DFT results

Q: What does BEEF-vdW give for Cr3CoGa2 (space group P4/mmm)?
A: The volume is 12.8 A^3/atom.

Task: estimate the r2SCAN+U+rVV10 result for triclinic BiCo2GaO5 (space group P1).
Answer: volume 12.0 A^3/atom